reactant complex of the gas-phase abstraction Ni(acac)2 + NH2 → Ni(CH3C(O)CHC(CH2)O)(acac) + NH3, quartet; acac: acetylacetonate
functional: PW6B95-D3(BJ)//ωB97X-D3(BJ)
remark: not checked against measurements; a ground state's spin is unsure
H − H(separated reactants) at 298 K: -63.2 kJ/mol

pre-reaction complex of the gas-phase protolysis Ru(NH<sub>2</sub>)Cl<sub>3</sub> + NH<sub>3</sub> → Ru(NH<sub>2</sub>)<sub>2</sub>Cl<sub>2</sub> + HCl, singlet spin state
functional: ωB97M-V//ωB97X-D3(BJ)
remark: not checked against measurements
H − H(separated reactants) at 298 K: -134.1 kJ/mol

exit-channel complex of the protolysis Ni(CH<sub>2</sub>CHCH<sub>2</sub>)<sub>2</sub>(g) + CH<sub>3</sub>SH(g) → Ni(CH<sub>2</sub>CHCH<sub>2</sub>)(CH<sub>3</sub>S)(g) + CH<sub>3</sub>CHCH<sub>2</sub>(g), singlet spin state
functional: PBE0-D3(BJ)//ωB97X-D3(BJ)
remark: not checked against measurements
H − H(separated reactants) at 298 K: -70.2 kJ/mol

reactant adduct of the vapor-phase abstraction step Ti(CH<sub>3</sub>)Cl<sub>3</sub> + OH → Ti(CH<sub>2</sub>)Cl<sub>3</sub> + H<sub>2</sub>O, doublet spin state
functional: PW6B95-D3(BJ)//ωB97X-D3(BJ)
remark: not checked against measurements
H − H(separated reactants) at 298 K: -95.8 kJ/mol

the product complex of the gas-phase silylation Ni(dmap)2 + Si2H6 → Ni(SiH3)(dmap) + SiH3OCH(CH2N(CH3)2)(CH3), singlet; dmap: 1-dimethylamino-2-propoxide
functional: PBE0-D3(BJ)//ωB97X-D3(BJ) (ωB97X-V for some structures)
remark: not checked against measurements; spin-contaminated
H − H(separated reactants) at 298 K: -45.4 kJ/mol

the reactant complex of the gas-phase protolysis Sc(OH)Br2 + H2O → Sc(OH)2Br + HBr, singlet
functional: PW6B95-D3(BJ)//ωB97X-D3(BJ)
remark: not checked against measurements
H − H(separated reactants) at 298 K: -108.6 kJ/mol

product complex for the gas-phase ligand-exchange reaction Zr(CH<sub>3</sub>)<sub>2</sub>F<sub>2</sub> + Al(CH<sub>3</sub>)<sub>3</sub> → Zr(CH<sub>3</sub>)<sub>3</sub>F + Al(CH<sub>3</sub>)<sub>2</sub>F, singlet spin state
functional: r2SCAN-D4//ωB97X-D3(BJ)
remark: not checked against measurements
H − H(separated reactants) at 298 K: -107.8 kJ/mol

pre-reaction complex of the gas-phase protolysis MoO<sub>2</sub>(NH<sub>2</sub>)Cl + NH<sub>3</sub> → MoO<sub>2</sub>(NH<sub>2</sub>)<sub>2</sub> + HCl, singlet spin state
functional: PBE0-D3(BJ)//ωB97X-D3(BJ)
remark: not checked against measurements
H − H(separated reactants) at 298 K: -54.8 kJ/mol

the reactant complex of the gas-phase ligand exchange SnH3(CH3) + AlH3 → SnH4 + AlH2(CH3), singlet
functional: ωB97M-V//ωB97X-D3(BJ)
remark: not checked against measurements
H − H(separated reactants) at 298 K: -32.8 kJ/mol

encounter complex of H<sub>2</sub>S with Ir(acac)(CO) before the gas-phase oxidative addition forming IrH(acac)(SH)(CO), singlet; acac: acetylacetonate
functional: PBE0-D3(BJ)//ωB97X-D3(BJ)
remark: not checked against measurements
H − H(separated reactants) at 298 K: -187.5 kJ/mol

the reactant complex of the gas-phase abstraction Ti(CH3)Cl3 + Cl → Ti(CH2)Cl3 + HCl, doublet
functional: PW6B95-D3(BJ)//ωB97X-D3(BJ)
remark: not checked against measurements
H − H(separated reactants) at 298 K: -52.8 kJ/mol

initial complex formed between IrCl3 and SiF2 in the gas phase en route to the insertion product Ir(SiClF2)Cl2, triplet
functional: r2SCAN-D4//ωB97X-D3(BJ)
remark: not checked against measurements; strong spin-orbit coupling is left out
H − H(separated reactants) at 298 K: -215.4 kJ/mol

the reactant complex of the gas-phase protolysis Hf(OH)2F2 + H2O → Hf(OH)3F + HF, singlet
functional: ωB97M-V//ωB97X-D3(BJ)
remark: not checked against measurements
H − H(separated reactants) at 298 K: -61.6 kJ/mol

reactant-side complex (gas-phase ligand exchange, WO(CH<sub>3</sub>)<sub>2</sub>F<sub>2</sub> + Al(CH<sub>3</sub>)<sub>3</sub> → WO(CH<sub>3</sub>)<sub>3</sub>F + Al(CH<sub>3</sub>)<sub>2</sub>F), singlet spin state
functional: ωB97M-V//ωB97X-D3(BJ)
remark: not checked against measurements
H − H(separated reactants) at 298 K: -53.1 kJ/mol

the reactant complex of the gas-phase oxidative addition Rh(CH2CHCH2)(CO) + CH3OH → RhH(CH2CHCH2)(CH3O)(CO), singlet
functional: ωB97M-V//ωB97X-D3(BJ)
remark: not checked against measurements
H − H(separated reactants) at 298 K: -76.0 kJ/mol

intermediate in the gas-phase formation of Sc(CH<sub>3</sub>)<sub>3</sub> and Al(CH<sub>3</sub>)<sub>2</sub>Br from Sc(CH<sub>3</sub>)<sub>2</sub>Br and Al(CH<sub>3</sub>)<sub>3</sub> via ligand exchange, total spin 0, having both the existing and the new bonds
functional: ωB97M-V//ωB97X-D3(BJ)
remark: not checked against measurements
H − H(separated reactants) at 298 K: -132.8 kJ/mol

an intermediate of the gas-phase ligand exchange WCl6 + Al(N(CH3)2)3 → W(N(CH3)2)Cl5 + Al(N(CH3)2)2Cl, singlet, with both the old and the new bonds
functional: r2SCAN-D4//ωB97X-D3(BJ)
remark: not checked against measurements
H − H(separated reactants) at 298 K: -33.8 kJ/mol

product complex of the gas-phase ligand exchange Co(tmeda)Cl2 + SiH(CH3)3 → CoH(tmeda)Cl + SiCl(CH3)3, quartet; tmeda: tetramethylethylenediamine
functional: PBE0-D3(BJ)//ωB97X-D3(BJ)
remark: not checked against measurements
H − H(separated reactants) at 298 K: 39.8 kJ/mol

reactant complex of the gas-phase ligand exchange PtH(MeCp)(CH3)2 + AlH3 → PtH2(MeCp)(CH3) + AlH2(CH3), singlet spin state
functional: r2SCAN-D4//ωB97X-D3(BJ)
remark: not checked against measurements
H − H(separated reactants) at 298 K: -64.5 kJ/mol

intermediate in the gas-phase formation of TaH<sub>3</sub>Cl<sub>2</sub> and BH<sub>2</sub>Cl from TaH<sub>2</sub>Cl<sub>3</sub> and BH<sub>3</sub> via ligand exchange, total spin 0, having both the existing and the new bonds
functional: PBE0-D3(BJ)//ωB97X-D3(BJ)
remark: not checked against measurements
H − H(separated reactants) at 298 K: -101.1 kJ/mol

product complex for the gas-phase ligand-exchange reaction Ta(CH<sub>3</sub>O)<sub>5</sub> + Al(CH<sub>3</sub>)<sub>3</sub> → Ta(CH<sub>3</sub>O)<sub>4</sub>(CH<sub>3</sub>) + Al(CH<sub>3</sub>O)(CH<sub>3</sub>)<sub>2</sub>, singlet spin state
functional: PW6B95-D3(BJ)//ωB97X-D3(BJ)
remark: not checked against measurements
H − H(separated reactants) at 298 K: -184.0 kJ/mol